DFT results

r²SCAN+U run on CrZrSnO6 (P42nm), at 300 K finished: lattice component of thermal conductivity (κ_l) = 8.7 W/(m·K), k_L (no isotope scattering) = 8.9 W/(m·K), lattice thermal conductivity κ_L for 100 nm grains = 6.1 W/(m·K), lattice component of thermal diffusivity = 3.2 mm²/s, volumetric specific heat at constant volume = 2.73 MJ/(m³ K), heat-capacity-weighted anharmonic linewidth (% of frequency) = 2.1
HSE06 + spin-orbit coupling run on CdZn3Se4 (Amm2), electrons finished: Seebeck coefficient at 900 K and a carrier concentration of 1e+18 cm⁻³ = -382 uV/K, Seebeck coefficient at 900 K and a carrier concentration of 1e+19 cm⁻³ = -195 uV/K, Seebeck coefficient at 900 K and a carrier concentration of 1e+20 cm⁻³ = -66 uV/K
r²SCAN run on Ba2VO3(PO4) (Cm, monoclinic) finished: ⟨ħω_LO⟩ = 44 meV
r²SCAN run on Cu2CdSiSe2S2 (C2, monoclinic) finished: energy above the convex hull = 12 meV atom⁻¹, cohesive energy E_c = 3.61 eV atom⁻¹, density = 4.92 g/cc
r²SCAN run on Cu2MnGaS4 (I-42m, tetragonal) finished: maximum phonon wavenumber = 351 cm⁻¹, ⟨ω_ph⟩ = 209 cm⁻¹, Debye temp. (from avg. phonon frequency) = 402 K, widest phononic band gap = 63 cm⁻¹, zero-point energy = 38.9 meV atom⁻¹, heat capacity per unit mass at constant volume and 298 K = 0.475 J g⁻¹ K⁻¹
r²SCAN + spin-orbit coupling run on Sr2P2S6 (P21/c, monoclinic), mobile holes (h⁺) finished: Seebeck coefficient at 900 K and a carrier concentration of 1e+18 cm⁻³ = 769 uV/K, Seebeck coefficient at 900 K and a carrier concentration of 1e+19 cm⁻³ = 570 uV/K, Seebeck coefficient at 900 K and a carrier concentration of 1e+20 cm⁻³ = 372 uV/K, Seebeck coefficient at 900 K and a carrier concentration of 1e+21 cm⁻³ = 175 uV/K
r²SCAN run on YbPdH3 (Pm-3m, cubic) (remark: without LO-TO splitting) finished: top zone-centre optical mode = 1216 cm⁻¹
r²SCAN+rVV10 run on Ca5GeSe6 (C2/m, monoclinic) finished: rms displacement u_rms of Se along [100] at T = 298 K = 0.095 Å, rms displacement u_rms of Se along [010] at T = 298 K = 0.095 Å, Se c-axis RMS displacement at 298 K = 0.095 Å
r²SCAN+rVV10 run on plutonium oxybromide (PuOBr) (P4/nmm, tetragonal) finished: Pu–O nearest-neighbor distance = 2.34 Å, Pu–Br nearest-neighbor distance = 3.20 Å
r²SCAN + spin-orbit coupling run on praseodymium oxytelluride (Pr2O2Te) (I4/mmm, tetragonal), electrons in the conduction band finished: Seebeck coefficient at 600 K and a carrier concentration of 1e+18 cm⁻³ = -772 uV/K, Seebeck coefficient at 600 K and a carrier concentration of 1e+19 cm⁻³ = -573 uV/K, Seebeck coefficient at 600 K and a carrier concentration of 1e+20 cm⁻³ = -374 uV/K, Seebeck coefficient at 600 K and a carrier concentration of 1e+21 cm⁻³ = -170 uV/K
r²SCAN run on L12 lanthanum tristannide (Pm-3m, cubic) finished: average on-site force constant of La = 77 N/m, average on-site force constant of Sn = 51 N/m
r²SCAN+U run on ZnV2O4 (I41/a, tetragonal) finished: total magnetic moment per atom = 0.00 μB per atom
r²SCAN + spin-orbit coupling run on Bi2SeS2 (Immm) (remark: The undoped crystal's own electrons and holes change the coefficient by 10 μV/K or more up to 10¹⁹ per cm³ at 600 K and up to 10²⁰ at 900 K, and the second set's often at heavier doping and lower temperature too. Those values, of which some even have their sign reversed, hang on the gap, and on giving electrons and holes the same relaxation time. r2SCAN usually makes a gap too narrow. HSE06 gives these bands a gap of 0.41 eV) finished: Seebeck coefficient S_c of the undoped material at 300 K = -127 uV/K, Seebeck coefficient S_c of the undoped material at 600 K = -184 uV/K, Seebeck coefficient S_c of the undoped material at 900 K = -187 uV/K
r²SCAN run on SrTiTeO6 (P312, trigonal) (remark: signs depend on the cell's orientation) finished: second-order nonlinear coefficient d22 = 3.62 pm/V
r²SCAN run on PbBi2CdO6 (R3, rhombohedral), T = 300 K finished: lattice component of thermal conductivity (κ_l) = 2.7 W/(m·K), k_L (no isotope scattering) = 2.7 W/(m·K), lattice thermal conductivity κ_L for 100 nm grains = 2.1 W/(m·K), lattice component of thermal diffusivity = 1.2 mm²/s, volumetric specific heat at constant volume = 2.33 MJ/(m³ K), heat-capacity-weighted anharmonic linewidth (% of frequency) = 5.1
r²SCAN run on Y2Cu2O5 (Pna21, orthorhombic) (remark: without LO-TO splitting) finished: top zone-centre optical mode = 628 cm⁻¹